## intermetallic HfNbMnCo (F-43m, #216), (110) surface, 6.5 Å film
HSE06 results
net magnetic moment: 0.76 μB per atom

## LiVTiSe4 (Cm), (010) surface, 6.9 Å film
LDA results
net magnetic moment: 0.21 μB per atom

## MoCo2, (001) film, about 8 Å thick ({0001} on the underlying hexagonal axes), with Al for the outermost Co
HSE06 results
net magnetic moment: 0.56 μB per atom

## iron silicide (Fe8Si) (I4/mmm, #139), (101) surface, 6.2 Å film
HSE06 results
net magnetic moment: 2.56 μB per atom

## intermetallic Pt2Ni (I41/amd, #141), (001) surface, 11.4 Å film
r2SCAN results
net magnetic moment: 0.57 μB per atom

## Heusler MnRh2Al, (110) surface, 6.3 Å film
LDA results
net magnetic moment: 1.04 μB per atom

## intermetallic CoPd3 (R-3m, #166), (11-20) surface, 5.4 Å film
PBEsol results
net magnetic moment: 0.76 μB per atom

## BaMnP2O7 (P-1, #2)
N12 results
net magnetic moment: 0.45 μB per atom

## D019 Fe3Ge (P63/mmc, #194)
HSE06 results
net magnetic moment: 2.02 μB per atom
observed: saturation moment per atom 1.43 μB (Ni3Sn type)

## rutile VO2 (P42/mnm, #136), (101) surface, 4.8 Å film
WC results
net magnetic moment: 0.33 μB per atom

## MgZn2-type GdOs2, (10-10) surface, 13.7 Å film
PBEsol results
net magnetic moment: 2.30 μB per atom

## intermetallic CoAl (P3m1, #156), (11-20) surface, 6.7 Å film
PBEsol results
net magnetic moment: 0.57 μB per atom

## intermetallic TiMnFeCo (F-43m, #216)
OFR2 results
remark: doubtful
net magnetic moment: 1.05 μB per atom

## intermetallic Co3CuAl3 (Cm, #8)
r2SCAN results
net magnetic moment: 0.61 μB per atom

## cesium sodium titanium chloride (Cs2NaTiCl6), slab cut parallel to the (110) plane, about 11 Å thick, with I for the outermost Cl
PBEsol results
net magnetic moment: 0.10 μB per atom

## lithium uranium nitride (Li2UN2) (P-3m1, #164), (10-11) surface, 10.5 Å film
SCAN+rVV10 results
net magnetic moment: 0.40 μB per atom